r2SCAN ΔSCF run on amorphous GaZnO_x (Ga/Zn = 2/1), O atom (neighbours Ga at 1.88 Å (which has 5 O), Zn at 1.98 Å (6 O), Ga at 1.99 Å (5 O), Zn at 2.13 Å (5 O)), defect-free, quenched sample 3 (remark: not checked against measurements; a learned potential made the glass) finished: XPS chemical shift ΔE_b of the O 1s level relative to its mean in the defect-free film = -0.73 eV
HSE06 run on monoclinic ZrO2, titanium dopant on a zirconium site next to a fluorine dopant on an oxygen site (Ti_Zr–F_O), charge -1, spin 1, on the O site with 3 Zr at a mean 2.09 Å, about C1 symmetry, nucleus: O with 3 Zr at 2.11 to 2.22 Å and 1 Ti at 2.18 Å, 2.18 Å from the atom with the most spin finished: ¹⁷O A_iso = 1.68 MHz, axial component of the ¹⁷O hyperfine tensor, (A∥ − A_iso)/2 = -1.51 MHz, ¹⁷O quadrupole coupling constant = 0.40 MHz, nuclear quadrupole coupling asymmetry η = 0.36, site spin magnetisation (Voronoi-cell integration) = 0.046 electrons, l = 1 component of the spin population in the atom's PAW sphere = 0.005 electrons
PBE0-D3(BJ)/SMD//B3LYP-D4 run on H3PO4-promoted Si–O hydrolysis in water of Si(CH3)2(OH)-OH (a cluster model of low-k organosilicate glass), 3 further explicit waters, etchant at 1 mol/L, an alternative to the lowest path found, associative path (remark: this method missed its lab check) finished: Gibbs energy of activation at 25 °C taken as the largest increase from the reactants or any preceding minimum = 86.4 kJ/mol
HSE06 run on interstitial H near the interface of amorphous Al2O3 on ZnO(11-20), 5.5 Å into the ZnO from interface 1, bonded to 1 O at charge +1, bonded to 3 Zn at charge -1 (remark: one site in one model; this method missed its lab check) finished: effective Hubbard correlation energy U of the defect at charge 0 = -2.21 eV
ωB97M-V/C-PCM//B3LYP-D4 run on OH⁻-mediated Sn–O bond scission in the SnO2 model cluster SnF3-OSn(OH)3 in water, 3 further explicit waters, etchant at 1 mol/L, hydrolysis (remark: this method missed its lab check; includes the metal's uptake of water; the metal may hold too few waters; forms with a further bridge, which can be much lower, were left out) finished: reactant-complex free energy at 25 °C, referenced to the free reactants = -279.1 kJ/mol, Gibbs free energy of activation for Sn–O bond cleavage at 25 °C relative to the separated reactants = -202.5 kJ/mol, relative free energy of the product complex (PC) at 25 °C, with the sum of the isolated reactants set to zero = -233.6 kJ/mol
TASK on r2SCAN+rVV10 geometries run on 2H-WSe2 (P63/mmc) with F on 6.25% of the Se sites (2.0×10²¹ cm⁻³), bulk layered crystal, periodic array of neutral dopants, at the undoped r2SCAN+rVV10 lattice, site symmetry m, no spin-orbit coupling (remark: not checked against measurements; another form is close in energy, and other methods may prefer it) finished: doping-induced shift of the lowest majority-spin CBM sublevel = -0.125 eV, spectral weight of the lowest-energy component of the split conduction band edge E_c for majority-spin electrons = 14 %, shift of the second-lowest majority-spin component of the split CBM relative to the undoped CBM = -0.023 eV, spectral weight of the second-lowest CBM-derived level (majority spin) = 31 %, doping-induced energy shift of the 3rd-lowest sublevel of the split conduction band edge, majority spin = 0.067 eV, SW of the third-lowest conduction-band-edge sublevel, majority spin = 21 %
rev-vdW-DF2 run on bare Ru(10-10), ordered monolayer of the phosphonic acid C4H11O3P (R-PO(OH)2 → RPO3H* + ½ H2, R = butyl), 3.49 molecules per nm², 2 per cell (remark: this kind of calculation missed its lab check; such tilts were far too large) finished: mean polar angle of the tail axes w.r.t. the surface normal = 38 deg
a collision-limit estimate on CCSD(T)//PBE0-D3(BJ) run on gas-phase reaction Ta(SiH3)F4 → TaF4 + SiH3 (remark: not checked against measurements) finished: log₁₀ of the upper-bound high-pressure-limit rate coefficient in s⁻¹ at 200 °C = -7.0, log₁₀ of the upper-bound high-pressure-limit rate coefficient in s⁻¹ at 300 °C = -2.7, log₁₀ of the upper-bound high-pressure-limit rate coefficient in s⁻¹ at 400 °C = 0.4
r2SCAN run on the 180° domain wall on (11-20) in wurtzite AgI, the armchair inversion boundary (remark: not checked against measurements; the functionals may have ended in unlike forms of the wall) finished: σ_DW = 26.4 mJ/m²
rev-vdW-DF2//r2SCAN+rVV10 run on Ir(111) surface with a quarter monolayer of fcc-hollow O ((2×2) ordered) after taking up 23.6 F per nm², removal of one surface atom as IrF4(g), 1.02 nm² cell (remark: not checked against measurements; a rebuilt layer, which a real surface needn't reach; an upper bound) finished: lowest removal energy found among the sites, with any ligands supplied by the surface = 0.86 eV
r2SCAN run on GaN in P63mc, ordered alloy with Sc substituting for 1 of 4 Ga atoms, wurtzite structure, neutral Ga3ScN4 cell of symmetry P3m1, Sc fills whole (0001) planes, in shear on (10-10) along [-12-10], other stresses relaxed (remark: a metastable form, as the cell has a lower one with no load) finished: strain energy at 1.4% shear strain = 0.7 meV/atom, strain energy at 3.5% shear strain = 4.4 meV/atom, strain energy at 7% shear strain = 17.3 meV/atom, strain energy at 10.5% shear strain = 37.9 meV/atom, strain energy at 14% shear strain = 65.1 meV/atom, strain energy at 17.5% shear strain = 97.3 meV/atom
binary-encounter-Bethe (BEB) theory on Hartree-Fock orbitals with an ωB97M-V threshold run on gaseous Cu(MeCp)2, name: bis(methylcyclopentadienyl)copper (remark: not checked against measurements; its ionization threshold is unsure) finished: total electron ionization cross section at 50 eV = 27.0 Å², total electron ionization cross section at 70 eV = 28.8 Å², total electron ionization cross section at 100 eV = 28.3 Å², total electron ionization cross section at 200 eV = 23.0 Å², total electron ionization cross section at 500 eV = 13.9 Å², total electron ionization cross section at 1000 eV = 8.55 Å²
LAK ΔSCF on r2SCAN geometries run on amorphous GaZnO_x (Ga/Zn = 1/1), Ga atom (with a share of the trapped electrons; neighbours O at 1.83, 1.87 and 1.92 Å; nearest metal Zn at 2.48 Å; 1.68 Å from the defect) at an O vacancy (charge 0; the missing O was bonded to 1 Ga and 2 Zn; nearest metals Zn at 1.4 Å, Ga at 1.7 Å, Zn at 1.9 Å, Ga at 3.1 Å and Ga at 3.4 Å) (remark: not checked against measurements; a learned potential made the glass) finished: XPS chemical shift ΔE_b of the Ga 2p level relative to its mean in the defect-free film = -0.44 eV
r2SCAN run on h-BN, magnesium dopant on a boron site next to a magnesium dopant on a boron site (Mg_B–Mg_B), at the measured lattice, charge 0 finished: q_Bader(N) for one atom 3.6 Å from the defect center = -2.25 e, q_Bader(B) for one atom 3.7 Å from the defect center = 2.18 e
rev-vdW-DF2 run on bilayer WSSe along the AbA BcB → AbA CaC sliding path (bottom layer Se-W-S, top layer S-W-Se, read upward), at +2% biaxial strain, sites lettered from the bottom, anions in capitals (remark: not checked against measurements) finished: unit-cell parameter frozen at the single-layer value for the imposed strain = 3.298 Å, change in electrostatic potential difference across the slab (vacuum above minus vacuum below) = 157.0 mV, switchable vertical polarization in 2D (half the absolute difference in areal dipole density between the two states) = 0.695 pC/m, C11 (2D, monolayer) = 117.9 N/m, C12 (2D, monolayer) = 23.3 N/m
r2SCAN+rVV10 run on TiO2 in the rutile structure with In on 1 of the Ti sites and F on 1 of the O sites in 16 formula units, lowest arrangement found, stress-free, space group Cm, the ideal rutile cell's axes a ≤ b (remark: not checked against measurements; functionals disagree on how polar it is; the cell is polar, so this may be a frozen ferroelectric's response; undoped rutile TiO2 comes out much too soft; includes local shifts around the defects) finished: ionic polarisation (point-charge model, formal valences) = 6.3 μC/cm²
B3LYP-D4/C-PCM run on Si-O bond-breaking step in wet etching of low-k SiCOH (modeled by the Si(CH3)(OH)2-OSi(OH)3 cluster) by aqueous HF2⁻, 3 further explicit waters, etchant at 1 mol/L, associative path (remark: this method missed its lab check) finished: free energy difference at 25 °C between the two points that fix the ωB97M-V barrier (upper minus lower) = 59.5 kJ/mol
LC-ωPBE-D3(BJ)/SMD//B3LYP-D4 with no outer waters run on the aqueous conversion of [Ni(C2H4NO2)3]⁻ (octahedral, triplet, ligand bound by 3 amine N and 3 carboxyl O) to [Ni(C2H4NO2)3(H2O)]⁻ (octahedral, triplet, ligand bound by 3 amine N and 2 carboxyl O), balanced by liquid water; ligand, in any protonation state: glycinate (remark: not checked against measurements) finished: ΔG° at 25 °C = 27.4 kJ/mol
TASK on r2SCAN geometries run on cubic In2O3 (space group Ia-3) in which S replaces 2.08% of the O atoms (9.5×10²⁰ cm⁻³), periodic array of neutral dopants, at the undoped r2SCAN lattice, no spin-orbit coupling (remark: not checked against measurements) finished: calculated mean energy of the in-gap impurity band above the valence band maximum = 0.34 eV, calculated lowest energy of the dopant-induced band in the gap, referenced to the top of the valence band = 0.23 eV, calculated top of the impurity band in the band gap, measured from the valence band maximum = 0.46 eV, fractional occupation of the impurity band in the band gap = 100 %, in-gap IB weight on S = 23 %, proportion of the impurity-induced gap states on the sulfur atom's nearest neighbours = 7 %
LAK on r2SCAN geometries run on amorphous In-Ga-Zn-O (In:Ga:Zn = 4:1:1), In atom (bonded to 6 O; 3.61 Å from the defect) at an O vacancy (charge 0; the missing O was bonded to 3 In and 2 Zn; nearest metals In at 1.5 Å, In at 2.3 Å, In at 2.4 Å, Zn at 2.4 Å and Zn at 2.5 Å) (remark: such values missed their lab check, which had only other elements; a learned potential made the glass) finished: QCC C_Q for In-115 = 120 MHz
r2SCAN-D4//ωB97X-D3(BJ) run on gas-phase dissociative ionization e⁻ + MnCp(C2Me2)(CO) → Mn(C2Me2)(CO)⁺ + Cp + 2 e⁻, C2Me2: 2-butyne (remark: not checked against measurements; a ground state's spin is unsure) finished: thermodynamic energy threshold E_thr at 0 K = 9.43 eV
rev-vdW-DF2 run on InGaZnO4 (amorphous, surface OH: 6.9 nm⁻²), band of the symmetric C-H stretch of CH3 bonded to C (3 modes per cell) at the reacting site before the step O-H* + O-SiH2(NHtBu)* → (O)2SiH2* + tBuNH2 (earlier: SiH2(NHtBu)2 binds at O-H and loses NHtBu as tBuNH2), 1.2 nm² cell (remark: one small patch, and a learned potential made the glass) finished: mean length of the bonds involved in the stretch = 1.104 Å
transition-state theory on rev-vdW-DF2//r2SCAN+rVV10 run on clean Si(001)-(2×1), reaction Ge2H6(g) → Ge2H5* + H* (dissociative adsorption) at neighbouring atoms of two dimers in one row (bare Ge and bare Ge), 2.36 nm² cell (remark: r2SCAN+rVV10 missed its lab check on barriers) finished: lg(k/s⁻¹), adsorbed state → TS, at 800 °C = 9.5, lg(k/s⁻¹), adsorbed state → TS, at 1000 °C = 9.8
RPBE at r2SCAN's lattice run on wurtzite AlN, carbon dopant on a nitrogen site next to a beryllium dopant on an aluminum site (C_N–Be_Al), charge +4, C1 symmetry, local vibrational mode: the highest of 3, mainly a stretch of N-C finished: ω_harm (72-site cell, 1 k-point) = 1149 cm⁻¹
rev-vdW-DF2 run on RuCp2 on bare Pd(111), coverage 0.95 per nm², intact (remark: partly dissociated, with a bond stretched by over 18%) finished: shortest bond from adsorbate Ru to surface Pd = 2.48 Å
LAK on r2SCAN geometries run on amorphous GaZnO_x (Ga/Zn = 5/1), Ga atom (bonded to 4 O; to 5 O without the defect; 3.69 Å from the defect) at an O vacancy with one H 3.9 Å away (charge +1; as H on metal; the missing O was bonded to 3 Ga; the metals nearest to the vacant site are Ga at 1.8 Å, Ga at 2.1 Å, Ga at 2.4 Å, Ga at 2.9 Å and Ga at 3.2 Å) (remark: such values missed their lab check; a learned potential made the glass) finished: ⁷¹Ga quadrupole coupling C_Q (eQV_zz/h) = -20.8 MHz
PBEsol run on Q³ α-cristobalite SiO2(101) surface (4.9 SiOH nm⁻²), band of the O-H stretch of weakly hydrogen-bonded OH bonded to Si (the lower in wavenumber of 2 such; one mode per cell) at the reacting site before the step O-H* + SiH2I2 → O-SiH2I* + HI, 1.6 nm² cell finished: mean length of the bonds involved in the stretch = 0.984 Å
r2SCAN ΔSCF on r2SCAN+rVV10 geometries run on bare monoclinic HfO2(-111), surface O atom (bonded to 3 Hf, and to Hf of the adsorbate; 1.3 Å below the adsorbate-free surface's top heavy atom) beside the adsorbed product of the step Hf(NMe2)3* → Hf(NMe2)2* + NMe2* (earlier: Hf(NMe2)4 dissociates at its bond to NMe2), coverage 0.76 per nm² (remark: its lab check passed, but had no case like this; the product may have lower forms) finished: BE(O 1s) relative to E_vac of the surface prior to adsorption (single-line experimental calibration) = 535.13 eV, ΔBE(O 1s) vs. the substrate peak = -0.35 eV, initial-state contribution to the O 1s core-level shift relative to the substrate peak = -0.38 eV, O 1s XPS shift due to final-state effects, measured from the substrate's own peak = 0.03 eV
r2SCAN ΔSCF on r2SCAN+rVV10 geometries run on adsorbate-free In2O3(111) in the bixbyite structure, surface In atom (bonded to 5 O, and to Cl of the adsorbate; 0.8 Å below the adsorbate-free surface's top heavy atom; one of 2 alike) beside reacted SiH2Cl2 (split into ClH2Si (on O) and Cl (on In)), coverage 0.56 per nm² (remark: its lab check passed, but had no case like this; other products may be lower) finished: ΔBE(In 3d5/2) vs. the substrate peak = -0.03 eV, initial-state contribution to the In 3d5/2 core-level shift relative to the substrate peak = -0.14 eV, In 3d5/2 XPS shift due to final-state effects, measured from the substrate's own peak = 0.11 eV
RPBE//rev-vdW-DF2 run on the reaction Si3H8* → SiH3SiHSiH3* + H* on Co/Si-terminated CoSi(100) precovered with 3.4 CO per nm², 1.17 nm² cell (remark: an adsorbate has partly split; the barrier may be too low, as DFT didn't follow the whole path; the top lies below the separated reactants or products) finished: E_a of the reverse step, with the products adsorbed apart as the reference = 0.85 eV
r2SCAN with HSE06 band edges run on zincblende AlP, barium dopant on an aluminum site (Ba_Al) (remark: a charge may not be stable; this method missed its lab check) finished: upper limit of the stable charge-state range = 3 e
ωB97M-V//ωB97X-D3(BJ) run on gaseous P(NH2)(NHtBu)2, name: aminobis(tert-butylamino)phosphine (remark: not checked against measurements) finished: vertical ionization energy = 7.89 eV, adiabatic ionization energy = 6.84 eV